SO$_{2}$ over Ir(111) partly covered by a (2×2) O adlayer of one-quarter monolayer in fcc threefold hollows, molecular adsorbate, areal density 0.98 nm⁻² / r2SCAN+rVV10 (remark: a bond of the surface opens) / shortest bond from adsorbate O to surface Ir 2.06 Å / shortest bond from adsorbate S to surface O 1.54 Å / maximum change in S–O bond length upon adsorption 0.106 Å